Simulation summary

Compound & Space group & System & Theory & Average DOS within approximately ±0.2 eV of the Fermi level [states/eV per atom] \\
\hline
PtNbHfS6 & P3m1, trigonal & -1% [11-20] uniaxial strain & SCAN+rVV10 & 0.259 \\